With PBE, we obtain for a boron atom occupying a silicon lattice site in alpha-cristobalite SiO2 (1/8 substitution) a cell spin magnetic moment of 1 Bohr magnetons and a maximum site-projected spin moment of 0.161 Bohr magnetons.
With optB88-vdW, we obtain for a neutral cadmium vacancy (site 4 of 6) in monoclinic Cd3SSe2 [Cm, no. 8] (calculated in a cell of 36 atoms) (remark: doubtful: the moment doesn't fit the electron count, so bands are partly filled on this k-mesh) a cell spin magnetic moment of 0.975 Bohr magnetons and a maximum site-projected spin moment of 0.131 Bohr magnetons.
Calculations on a neutral bromine vacancy in tetragonal BaClBr [P4/nmm, no. 129] (calculated in a cell of 24 atoms) with PBE yield a cell spin magnetic moment of 1 Bohr magnetons and a maximum site-projected spin moment of 0.031 Bohr magnetons.
With PBEsol, we obtain for a neutral aluminum vacancy in rhombohedral Sc2GaAlO6 [R3, no. 146] (calculated in a cell of 40 atoms) a cell spin magnetic moment of 3 Bohr magnetons and a maximum site-projected spin moment of 0.350 Bohr magnetons.
Calculations on a neutral B vacancy (site 2 of 2) in BN [P-6m2] (48-atom cell) with LDA yield a cell spin magnetic moment of 3 Bohr magnetons and a maximum site-projected spin moment of 0.672 Bohr magnetons.
Calculations on a bismuth atom occupying a silicon lattice site in thortveitite-type Y2Si2O7 (1/6 substitution) with r2SCAN yield a cell spin magnetic moment of 1 Bohr magnetons and a maximum site-projected spin moment of 0.328 Bohr magnetons.
With PBE+D3(BJ), we obtain for a neutral Mo vacancy in 2H-MoS2 [P63/mmc] (24-atom cell) (remark: doubtful: the moment doesn't fit the electron count, so bands are partly filled on this k-mesh) a cell spin magnetic moment of 1.837 Bohr magnetons and a maximum site-projected spin moment of 0.236 Bohr magnetons.
With PBE, we obtain for a neutral aluminum vacancy (site 1 of 2) in monoclinic InGaAlN3 [Cm, no. 8] (calculated in a cell of 24 atoms) a cell spin magnetic moment of 3 Bohr magnetons and a maximum site-projected spin moment of 0.605 Bohr magnetons.
With PBEsol, we obtain for an antimony atom occupying a silicon lattice site in 3C-SiC (1/27 substitution) (remark: doubtful) a cell spin magnetic moment of 0.121 Bohr magnetons and a maximum site-projected spin moment of 0.002 Bohr magnetons.
With LAK, we obtain for a neutral arsenic vacancy (site 3 of 4) in trigonal Al6PAs4Sb [P3m1, no. 156] (calculated in a cell of 48 atoms) (remark: doubtful: the moment doesn't fit the electron count, so bands are partly filled on this k-mesh) a cell spin magnetic moment of 0.778 Bohr magnetons and a maximum site-projected spin moment of 0.049 Bohr magnetons.
With PBEsol, we obtain for an indium atom occupying a tin lattice site in orthorhombic SnSeO4 [Pnma, no. 62] (1/4 substitution) a cell spin magnetic moment of 1 Bohr magnetons.
Calculations on an antimony atom occupying a silicon lattice site (site 5 of 6) in trigonal Si3CGe2 [P3m1, no. 156] (dopant: Sb, 5.56%) with r2SCAN (remark: doubtful) yield a cell spin magnetic moment of 0.396 Bohr magnetons and a maximum site-projected spin moment of 0.080 Bohr magnetons.